Within GGA-PBE, ScSi<sub>2</sub>NbTe<sub>8</sub> [Cm] is found to have a calculated gap between filled and empty levels of 0.000 eV.
The (100) surface of W3GeSi5 [Fmm2] (4.6 Å film) was studied in GGA-PBEsol, where its surface energy equals 2.36 J/m2.